formula; space group; system; method; calculated band gap [eV]
C4Si2Ta3Ti3; P3m1, No. 156; -; DFT-LDA; 0.00
NiPd8Pt; Cmmm, No. 65; -; HSE; 0.00
Ge2NiRuSr; I-4m2, No. 119; -3% biaxial strain parallel to (001); HSE; 0.00
wolframite-type InO4Ta; -; [100]–[010] shear strain: +6.75%; HSE; 5.31